aqueous acid attack by H3O⁺ on cluster-modeled low-k organosilicate (Si(OSiH3)(CH3)2-OSiH3) with hydrolytic Si-O bond rupture, explicit solvation by 3 further H2O, 1 mol dm⁻³ etchant, associative mechanism as an alternative to the lowest route found | r2SCAN-D4/SMD//B3LYP-D4 (remark: this method missed its lab check; probably too high, as the hydronium must stay beside the bond) | effective activation Gibbs energy at 25 °C (maximum rise above the lowest preceding minimum, reactants included): 93.9 kJ mol⁻¹